Crystal & Case & Functional & Remark & net Mo growth per cycle at 100 °C [atoms/nm²] & net Mo growth per cycle at 200 °C [atoms/nm²] \\
\hline
thermal ALD of Mo on Mo(321) from Mo((CH3)3CN)2(N(CH3)2)2, then O3, then H2 & doses: 10 Pa for 2 s then 100 Pa for 10 s then 100 Pa for 10 s, with 5 s purges & a mean-field microkinetic model on rev-vdW-DF2 (worse than guessing on published processes) & this model missed its lab check; every site acts as a step edge in the model; the model has no sink for the precursor's carbon, so any that stays limits growth; saturation is unsure, as dense layers rebuild the surface; no growth of Mo, with solid MoO2 favoured; that may be false, as this functional puts deposition too far uphill & 0.00 & 0.00 \\